First-principles data

ZrSe2O6 (P-3m1, trigonal), +3% isotropic strain within the (0001) plane by rev-vdW-DF2 -> atomic volume 16.4 Å³ per atom
PtAg6 (I4/mmm) by PET-OMat-S (machine-learned potential) -> atomic volume 17.4 Å³ per atom
AuNi2InSn4 (P-3m1, trigonal), -0.5% isotropic strain within the (11-20) plane by r2SCAN meta-GGA -> DOS near EF (about ±0.2 eV) 0.392 states/eV per atom, strain-induced change in total energy 0.478 meV/atom, average in-plane normal stress (+ tensile, − compressive) -0.757 GPa
C28H32CdO9 (C2, monoclinic) by DFT-LDA -> average electron effective mass 3.07 m₀
Mo3Ru3Ga2 (R3m, rhombohedral) by HSE06 hybrid DFT -> DOS near EF (about ±0.2 eV) 0.149 states/eV per atom
Mo7RhNi2 (P3m1, trigonal), cell parameters taken from Ru7RhNi2 by DFT (PBEsol) -> mean nearest-neighbour (NN) spacing 2.544 Å, Mo-site bond length averaged over the 12 nearest neighbours 2.649 Å
MoIr (Pm-3m, cubic) by RPA@r²SCAN -> E_form 0.31 eV per atom
Ag2HgGeSe4 (Pmn21) by HSE06 hybrid DFT -> computed lowest direct bandgap 0.593 eV
CoPd5Si3 (I-4m2, tetragonal) by HSE12s -> computed VBM–CBM gap 0.00 eV
Nb2W5 (R-3m, rhombohedral), -1% isotropic strain within the (11-20) plane by DFT (PBEsol) -> atomic volume 16.0 Å³ per atom
VFe (Imma, orthorhombic) by SCAN (remark: doubtful: it includes the strain energy of another functional's geometry) -> E_form -0.12 eV per atom
FeMn2Ni (P2/m, monoclinic), cell parameters taken from FePd2Ni by r2SCAN meta-GGA -> net magnetic moment μ 2.77 Bohr magnetons per atom